Computed values

With r²SCAN+rVV10, we obtain for TaB(101) with a TiN(001) overlayer a work of separation W$_{sep}$ of 2.11 J m⁻², a work of adhesion (capped at twice the metal surface energy) of 2.11 J m⁻², an angle of contact of 79 deg and an interface spacing of 2.06 angstrom.
With r²SCAN+rVV10, we obtain for In(101) on Y$_{5}$Si$_{3}$(0001) a work of separation W$_{sep}$ of 2.33 J m⁻², a shortest nearest-neighbour distance across the interface of 2.79 angstrom and a Φ(In) − Φ(Y$_{5}$Si$_{3}$) of 1.56 eV.
Calculations on AlB$_{2}$(0001) on Ru(0001) with r²SCAN+rVV10 yield a work of separation W$_{sep}$ of 4.74 J m⁻², a shortest nearest-neighbour distance across the interface of 2.48 angstrom and a Φ(AlB$_{2}$) − Φ(Ru) of -1.04 eV.
Calculations on Ir(111) on CaF2(110) (fluorite structure) with r²SCAN+rVV10 (remark: this method failed a lab check: a work of adhesion's change between two substrates) yield a work of separation W$_{sep}$ of 0.55 J m⁻², a work of adhesion (capped at twice the metal surface energy) of 0.55 J m⁻² and an angle of contact of 144 deg.
With r²SCAN+rVV10, we obtain for Fe(110) on AgAlTe$_{2}$(110) (remark: this method failed a lab check: work of separation) a work of separation W$_{sep}$ of 1.83 J m⁻².
With r²SCAN+rVV10, we obtain for Os(0001) on MnIr(101) a work of separation W$_{sep}$ of 5.90 J m⁻², a shortest nearest-neighbour distance across the interface of 2.66 angstrom and a Φ(Os) − Φ(MnIr) of 0.53 eV.
With r²SCAN+rVV10, we obtain for GaP(111)B on YOF(0001) a work of separation W$_{sep}$ of 0.50 J m⁻², a shortest nearest-neighbour distance across the interface of 1.92 angstrom and a potential step due to the interface dipole of 0.66 eV.
Calculations on Ti(0001) on CaGa$_{2}$As$_{2}$(10$\bar{1}$4) with r²SCAN+rVV10 (remark: this method failed a lab check: work of separation) yield a work of separation W$_{sep}$ of 2.22 J m⁻².
Calculations on F-43m InP(100) on Fm-3m PbS(100) with r²SCAN+rVV10 yield a work of separation W$_{sep}$ of 0.79 J m⁻², a shortest nearest-neighbour distance across the interface of 2.75 angstrom and a potential step due to the interface dipole of 0.53 eV.
With r²SCAN+rVV10, we obtain for SrO$_{2}$(001) on Sc$_{2}$S$_{3}$(001) a work of separation W$_{sep}$ of 0.75 J m⁻², a shortest nearest-neighbour distance across the interface of 2.07 angstrom and a potential step due to the interface dipole of -1.60 eV.
Calculations on LaOF(100) on SrCl$_{2}$(110) with r²SCAN+rVV10 yield a work of separation W$_{sep}$ of 0.66 J m⁻², a shortest nearest-neighbour distance across the interface of 2.40 angstrom and a potential step due to the interface dipole of -0.73 eV.
With r²SCAN+rVV10, we obtain for Ti$_{2}$C(100) on ScPdSb(100) (remark: this method failed a lab check: work of separation) a work of separation W$_{sep}$ of 2.10 J m⁻².
Calculations on Pnma GeSe(100) on R-3c Al2O3(01-12) with r²SCAN+rVV10 yield a work of separation W$_{sep}$ of 0.46 J m⁻², a shortest nearest-neighbour distance across the interface of 2.72 angstrom and a potential step due to the interface dipole of 0.20 eV.
Calculations on YF$_{3}$(010) with a Cu(111) overlayer with r²SCAN+rVV10 (remark: this method failed a lab check: a work of adhesion's change between two substrates) yield a work of separation W$_{sep}$ of 0.39 J m⁻², a work of adhesion (capped at twice the metal surface energy) of 0.39 J m⁻² and an angle of contact of 142 deg.
With r²SCAN+rVV10, we obtain for P4/nmm CaHCl(001) on F-43m ErNiSb(100) a work of separation W$_{sep}$ of 0.53 J m⁻², a shortest nearest-neighbour distance across the interface of 2.29 angstrom and a potential step due to the interface dipole of -0.68 eV.
With r²SCAN+rVV10, we obtain for C2/m As2Te3(201) on P-4m2 AlInP2(100) [zincblende (110)] a work of separation W$_{sep}$ of 0.31 J m⁻², a shortest nearest-neighbour distance across the interface of 2.47 angstrom and a potential step due to the interface dipole of -0.46 eV.